Computed values

Task: estimate the r2SCAN+rVV10 shifted to the HSE06 gap result for C14H9Cl2NO5 (space group P-1).
Answer: zero-frequency electronic refractive index 1.81, clamped-ion dielectric permittivity ε(∞) 3.27, 589 nm refractive index 1.88, static electronic birefringence 0.330, birefringence at a wavelength of 589 nm 0.406 and ν_d 13

Task: estimate the r2SCAN+rVV10 shifted to the HSE06 gap result for C4H10CaN2O10 (space group C2/c).
Answer: zero-frequency electronic refractive index 1.59, clamped-ion dielectric permittivity ε(∞) 2.54, 589 nm refractive index 1.61, static electronic birefringence 0.136, birefringence at a wavelength of 589 nm 0.144 and ν_d 53